Computed values

Within PBE, pyrite FeS2 (Pa-3) is found to have an electron effective mass of 0.34 m_e.
Within rev-vdW-DF2, trigonal selenium (P3<sub>2</sub>21, trigonal) (-1.5% uniaxial strain along [11-20]) (remark: doubtful: it relaxed to a cell whose proportions differ from the given one's by over 8%) is found to have an electron effective mass of 0.09 m_e.
ordered In<sub>0.75</sub>Ga<sub>0.25</sub>P (R3m, rhombohedral) was studied in LAK, where its electron effective mass equals 0.15 m_e.
SnMgO2 (P21/m) (-0.5% biaxial strain in the (001) plane) was studied in PBE+D3(BJ), where its electron effective mass equals 0.64 m_e.